Simulation summary

free-standing HfO2 slab (parent phase: tetragonal P42/nmc, orientation: (101), cation layers: 6), indexed on a 3.6 × 3.6 × 5.2 Å cell, bare, doped with 2 Lu for Hf and 1 O vacancy per 45 Å² cell, dopants in the middle layers / r²SCAN+rVV10 (remark: not checked against measurements; includes the doped film's leaving its phase) / energy of solution of Lu from cubic bixbyite Lu2O3, releasing monoclinic HfO2: -0.469 eV per Lu / magnitude of the doping-induced change in the vacuum-level step: 1.04 eV